{"formula": "MgCl2/BiOI vdW heterojunction", "xc": "HSE06 with r2SCAN's spin-orbit shift", "theoretical lower sheet's gap [eV]": 2.01, "theoretical upper sheet's gap [eV]": 7.44}
{"formula": "PtSSe/PdSe2 vdW heterojunction", "xc": "HSE06 with r2SCAN's spin-orbit shift", "theoretical lower sheet's gap [eV]": 2.25, "theoretical upper sheet's gap [eV]": 2.11}
{"formula": "MgBr2 on MoSi2N4", "xc": "HSE06 with r2SCAN's spin-orbit shift", "theoretical lower sheet's gap [eV]": 2.40, "theoretical upper sheet's gap [eV]": 5.90}
{"formula": "PdS2/MoSeS vdW heterojunction", "xc": "HSE06 with r2SCAN's spin-orbit shift", "theoretical lower sheet's gap [eV]": 1.94, "theoretical upper sheet's gap [eV]": 2.21}
{"formula": "HfS2/SnS vdW heterojunction", "xc": "HSE06 with r2SCAN's spin-orbit shift", "theoretical lower sheet's gap [eV]": 2.13, "theoretical upper sheet's gap [eV]": 2.01}
{"formula": "CaI2 on PtSeS", "xc": "HSE06 with r2SCAN's spin-orbit shift", "theoretical lower sheet's gap [eV]": 2.11, "theoretical upper sheet's gap [eV]": 4.65}
{"formula": "antimonene/WSe2 vdW heterojunction", "xc": "HSE06 with r2SCAN's spin-orbit shift", "theoretical lower sheet's gap [eV]": 1.72, "theoretical upper sheet's gap [eV]": 1.47}
{"formula": "MoTe2/PtSTe vdW heterojunction", "xc": "HSE06 with r2SCAN's spin-orbit shift", "theoretical lower sheet's gap [eV]": 1.23, "theoretical upper sheet's gap [eV]": 1.37}
{"formula": "HfS3 on PtSTe", "xc": "HSE06 with r2SCAN's spin-orbit shift", "theoretical lower sheet's gap [eV]": 1.23, "theoretical upper sheet's gap [eV]": 1.94}
{"formula": "PtTeS/WSe2 vdW heterojunction", "xc": "HSE06 with r2SCAN's spin-orbit shift", "remark": "unreliable, as it has next to no gap", "theoretical lower sheet's gap [eV]": 1.72, "theoretical upper sheet's gap [eV]": 1.23}
{"formula": "MoSi2N4/BiOI vdW heterojunction", "xc": "HSE06 with r2SCAN's spin-orbit shift", "theoretical lower sheet's gap [eV]": 2.01, "theoretical upper sheet's gap [eV]": 2.40}
{"formula": "phosphorene/ZrNI vdW heterojunction", "xc": "HSE06 with r2SCAN's spin-orbit shift", "theoretical lower sheet's gap [eV]": 1.17, "theoretical upper sheet's gap [eV]": 1.55}
{"formula": "PbI2/MoSTe vdW heterojunction", "xc": "HSE06 with r2SCAN's spin-orbit shift", "theoretical lower sheet's gap [eV]": 1.49, "theoretical upper sheet's gap [eV]": 2.54}
{"formula": "LaOCl/GeSe vdW heterojunction", "xc": "HSE06 with r2SCAN's spin-orbit shift", "theoretical lower sheet's gap [eV]": 1.82, "theoretical upper sheet's gap [eV]": 5.90}
{"formula": "PtSTe/WTeS vdW heterojunction", "xc": "HSE06 with r2SCAN's spin-orbit shift", "theoretical lower sheet's gap [eV]": 1.65, "theoretical upper sheet's gap [eV]": 1.23}
{"formula": "ZrSeS on WSTe", "xc": "HSE06 with r2SCAN's spin-orbit shift", "remark": "unreliable, as it has next to no gap", "theoretical lower sheet's gap [eV]": 1.65, "theoretical upper sheet's gap [eV]": 1.38}